Cu3PSe3S in Cm / r²SCAN with spin–orbit coupling (remark: The undoped crystal's own electrons and holes change the coefficient by 10 μV/K or more up to 10¹⁹ per cm³ at 600 K and up to 10²⁰ at 900 K, and the second set's often at heavier doping and lower temperature too. Those values, of which some even have their sign reversed, hang on the gap, and on giving electrons and holes the same relaxation time. r2SCAN usually makes a gap too narrow. HSE06 gives these bands a gap of 1.10 eV) / undoped Seebeck coefficient at 300 K -88 uV/K / undoped Seebeck coefficient at 600 K -44 uV/K / undoped Seebeck coefficient at 900 K -22 uV/K
TaW3 in Cmcm / r2SCAN / pressure coefficient dω/dp of the highest optical phonon 1.5 cm-1/GPa / mode Grüneisen parameter γ of the highest optical phonon 2.02 / minimum mode Grüneisen parameter for frequencies at or above 50 cm-1 1.0 / K0 290 GPa